Simulation summary

Ca4H7F (#215) by PBEsol (remark: doubtful) => mean high-frequency relative permittivity 4.154, polarization-averaged long-wavelength refractive index 2.038
Cs2TlInTe2 (#6), 2 + 2 superlattice by PBEsol => mean high-frequency relative permittivity 7.439, polarization-averaged long-wavelength refractive index 2.727
InGa4AlN6 (P3m1) by PBEsol (remark: doubtful) => mean high-frequency relative permittivity 6.185, orientation-averaged phonon thermal conductivity at 300 K 80.74 W m⁻¹ K⁻¹, in-plane (⊥ c) lattice thermal conductivity at 300 K 101.9 W m⁻¹ K⁻¹, κL along the c axis at 300 K 38.42 W m⁻¹ K⁻¹, orientation-averaged phonon thermal conductivity at 300 K for isotopically pure material 87.51 W m⁻¹ K⁻¹, polarization-averaged long-wavelength refractive index 2.487
SrCu2SiSe2Te2 (#5) by PBEsol (remark: doubtful) => mean high-frequency relative permittivity 10.20, polarization-averaged long-wavelength refractive index 3.193
Ba3Sr4O7 (#71), -3.6% uniaxial strain along [001], other dimensions held by PBEsol => mean high-frequency relative permittivity 4.108, polarization-averaged long-wavelength refractive index 2.027
Tl2ZrCl4IBr (#8), +4.5% biaxial strain in the (001) plane by r2SCAN => mean high-frequency relative permittivity 3.792, polarization-averaged long-wavelength refractive index 1.947
In2Al3PAs4 (#119), +2.4% shear strain between [001] and [100] by PBEsol (remark: doubtful) => mean high-frequency relative permittivity 10.95, polarization-averaged long-wavelength refractive index 3.309
Cd2GaPN4 (#31) by PBEsol (remark: doubtful) => mean high-frequency relative permittivity 6.282, polarization-averaged long-wavelength refractive index 2.506
BaSn2O3 (C2/c) by r2SCAN+D3(BJ)-ATM => mean high-frequency relative permittivity 5.399, polarization-averaged long-wavelength refractive index 2.324
Cs2AsNO6 (Pmm2) by LDA => mean high-frequency relative permittivity 2.696, polarization-averaged long-wavelength refractive index 1.642
Sr4Br3Cl5 (#6), +5.4% shear strain between [100] and [010] by r2SCAN+D3(BJ) => mean high-frequency relative permittivity 2.761, polarization-averaged long-wavelength refractive index 1.662
YCuSnSe2S (Cc), +1.2% biaxial strain in the (100) plane by PBEsol (remark: doubtful) => mean high-frequency relative permittivity 11.45, polarization-averaged long-wavelength refractive index 3.383